Computed values

1. NiAl<sub>2</sub>O<sub>4</sub> spinel, Sb-on-Ni substitution, 1 in 4: PBE density of states within about 0.4 eV of the Fermi level 0.265 states/eV per atom, spin polarisation near the Fermi level -98.95 %, net spin moment of the cell 5 μB, largest spin moment on one atom 1.445 μB
2. tetragonal Co1 Ni2 S4 [I4<sub>1</sub>/amd], neutral missing Ni atom, 28-atom cell: PBE density of states within about 0.4 eV of the Fermi level 0.606 states/eV per atom
3. orthorhombic Si4 Ti1 W1 [F222], neutral missing Si atom (next to 9 Si, 3 Ti and 2 W), 36-atom cell: rev-vdW-DF2 density of states within about 0.4 eV of the Fermi level 0.335 states/eV per atom
4. Zr2CS MAX phase [P63/mmc]: LAK density of states within about 0.4 eV of the Fermi level 0.219 states/eV per atom
5. IrAgCuAl9 [P4mm], neutral C interstitial, 24-atom cell: PBE density of states within about 0.4 eV of the Fermi level 0.338 states/eV per atom
6. Ti5C2N3 [C2/m]: r²SCAN density of states within about 0.4 eV of the Fermi level 0.316 states/eV per atom
7. trigonal Cu4 Si2 Zr3 [P31m]: PBEsol density of states within about 0.4 eV of the Fermi level 0.412 states/eV per atom
8. cubic Ba4 Bi3 [I-43d], Pb-on-Bi substitution, 1 in 12: TPSS (remark: doubtful) density of states within about 0.4 eV of the Fermi level 0.664 states/eV per atom
9. trigonal Al2 C2 Hf3 W1 [P3m1]: PBE density of states within about 0.4 eV of the Fermi level 0.353 states/eV per atom
10. hexagonal Au1 Co1 Th1 [P6<sub>3</sub>/mmc]: r²SCAN density of states within about 0.4 eV of the Fermi level 0.946 states/eV per atom, spin polarisation near the Fermi level -29.91 %, largest spin moment on one atom 1.557 μB
11. orthorhombic Ir1 Pt7 [Cmmm], In-on-Ir substitution, 1 in 4: PBE density of states within about 0.4 eV of the Fermi level 1.360 states/eV per atom
12. trigonal C1 Ge5 Si6 [P3m1], neutral missing Si atom (site 3 of 6), 36-atom cell: LDA density of states within about 0.4 eV of the Fermi level 0.201 states/eV per atom
13. HfTiN2 [P3m1]: r²SCAN density of states within about 0.4 eV of the Fermi level 0.338 states/eV per atom
14. dhcp Al, neutral vacancy (site 1 of 2), 48-atom cell: PBEsol+D3(BJ) (remark: doubtful) density of states within about 0.4 eV of the Fermi level 0.424 states/eV per atom
15. BaAl2 [Fd-3m], neutral C interstitial, 24-atom cell: LDA density of states within about 0.4 eV of the Fermi level 0.451 states/eV per atom
16. Nb3Ag [P2/m], neutral Ag vacancy, 32-atom cell: r²SCAN density of states within about 0.4 eV of the Fermi level 0.848 states/eV per atom
17. rhombohedral B1 Hf1 N1 Ti1 [R3m]: MS2 density of states within about 0.4 eV of the Fermi level 0.233 states/eV per atom
18. rhombohedral Mn1 Ta2 V3 [R-3m]: r²SCAN density of states within about 0.4 eV of the Fermi level 0.506 states/eV per atom
19. In2AlP3 [P-3m1], neutral In-on-P antisite (next to 6 In), 24-atom cell: PBEsol density of states within about 0.4 eV of the Fermi level 0.332 states/eV per atom
20. orthorhombic ordered Ta<sub>0.5</sub>Nb<sub>0.5</sub>WO<sub>4</sub> [Cmm2]: LDA density of states within about 0.4 eV of the Fermi level 0.383 states/eV per atom
21. tetragonal Bi2 O2 Te1 [I4/mmm]: PBE density of states within about 0.4 eV of the Fermi level 0.078 states/eV per atom
22. orthorhombic Ag1 Au1 Pb8 [C222]: PBEsol density of states within about 0.4 eV of the Fermi level 0.478 states/eV per atom
23. hexagonal Hf1 S2 Te2 W1 [P-6m2]: rev-vdW-DF2 density of states within about 0.4 eV of the Fermi level 0.501 states/eV per atom
24. B6N3Sb2P [P31m]: PBE density of states within about 0.4 eV of the Fermi level 0.149 states/eV per atom, highest zone-centre vibration of the computed cell 910.8 cm⁻¹